[DFT (PBEsol)] (101)-oriented alpha-cristobalite SiO₂ with 4.9 Q3 Si-OH surface sites per nm², band of the skeletal bend at CH bonded to two C and Ru (mixed with the Ru-C stretch of C bonded to O and Ru; skeletal bend at Ru bonded to six C and O; the lower in wavenumber of 2 such; one mode per cell) at the reacting site after the step Ru(chd)(CO)3 → Ru(chd)(CO)2* + CO (chd = 1,3-cyclohexadiene), A_cell = 1.6 nm² (remark: such values missed their lab check in r2SCAN+rVV10; the product may have lower forms): ν̃_harm = 535 1/cm
[DFT (PBEsol)] amorphous InGaZnO₄ surface with 6.9 OH groups per nm², band of the O-H stretch of OH bonded to Ga and In (one mode per cell) at the reacting site after the step O-H* + O-HfCl3* → (O)2HfCl2* + HCl (earlier: HfCl4 binds at O-H and loses Cl as HCl), A_cell = 1.2 nm² (remark: such values missed their lab check in r2SCAN+rVV10; one small patch, and a learned potential made the glass; the product may have lower forms): ν̃_harm = 3691 1/cm
[DFT (PBEsol)] Si(100)-(2×1)-H phase with all dimers doubly occupied as H–Si–Si–H, band of the antisymmetric C-H stretch of CH3 bonded to C (12 modes per cell) at the reacting site after the step Si-H* + Hf(NEt2)4 → Si-Hf(NEt2)3* + HNEt2, A_cell = 1.2 nm² (remark: the product may have lower forms): intensity-weighted mean harmonic frequency = 3027 1/cm
[r2SCAN+rVV10] Mo(110) bearing 0.5 ML O at threefold hollow sites in a (2×1) arrangement, band of the symmetric Mo-N stretch of N bonded to two C and two Mo (mixed with the torsion of CH3 bonded to N; motion of the slab's own bonds; one mode per cell) at the reacting site after the step SiMe3(NMe2) → SiMe3* + NMe2*, A_cell = 1.1 nm² (remark: such values missed their lab check in r2SCAN+rVV10; the product may have lower forms; less sure, as it couples to atoms that were held): ν̃_harm = 345 1/cm, harmonic frequency of the deuterated isotopologue (D replacing H) = 312 1/cm